{"compound": "rubidium silver manganese chloride RbAgMnCl4", "space_group": "P2_1/m, No. 11", "method": "r²SCAN+U+rVV10 shifted to the HSE06 gap", "onset of direct absorption at 1 per μm [eV]": 4.80, "calculated onset above band gap [eV]": 0.39, "onset of direct absorption at 10 per μm [eV]": 5.74, "direct absorption at 589 nm [per μm]": 0.00, "efficiency of an ideal solar cell 0.5 μm thick by direct absorption [%]": 0.0}
{"compound": "CuAlI2Br2", "space_group": "C2, No. 5", "method": "r²SCAN+rVV10", "nearest neighbours (Al–Br) [Å]": 2.33, "nearest neighbours (Cu–Br) [Å]": 2.48, "nearest neighbours (Al–I) [Å]": 2.55}
{"compound": "V2WB6", "space_group": "P6/mmm", "method": "DFT (r2SCAN)", "permittivity at 633 nm (ε1)": -14, "permittivity at 633 nm (ε2)": 17}
{"compound": "MnSnGe2Br8", "space_group": "P-1, No. 2", "method": "r²SCAN+U+rVV10", "mean spins with what they induce (Mn) [μB]": 5}
{"compound": "Cu2AuGa intermetallic", "space_group": "P4/mmm, No. 123", "method": "DFT (r2SCAN)", "plasma frequency [eV]": 8.57, "rms Fermi velocity [×10⁵ m/s]": 11.7, "resistivity times mean free path [×10⁻¹⁶ Ω m²]": 7.95, "lowest plasma frequency [eV]": 8.07, "highest plasma frequency [eV]": 8.80, "resistivity times mean free path along best axis [×10⁻¹⁶ Ω m²]": 7.67}
{"compound": "LaMg3Pt2 intermetallic", "space_group": "Immm, No. 71", "method": "DFT (r2SCAN)", "unscreened plasma energy of free electrons [eV]": 3.58, "least unscreened plasma energy over polarisations [eV]": 2.60, "lowest plasmon [eV]": 11.71, "plasmonic quality −ε1/ε2 at 633 nm": 0.64, "sunlight absorbed by an opaque piece [%]": 34, "daylight through a 10 nm film [%]": 36}
{"compound": "silver indium oxide Ag5In2O6", "space_group": "P-31m, No. 162", "method": "DFT (r2SCAN)", "unscreened plasma energy of free electrons [eV]": 1.95, "least unscreened plasma energy over polarisations [eV]": 1.79, "sunlight absorbed by an opaque piece [%]": 78, "daylight through a 10 nm film [%]": 70, "width of hyperbolic range [eV]": 0.00, "mean interband ε2 from 800 to 2500 nm": 3.7}
{"compound": "calcium molybdenum fluoride CaMoF5", "space_group": "P2_1/c, No. 14", "method": "r²SCAN+U", "magnetisation [T]": 0.32}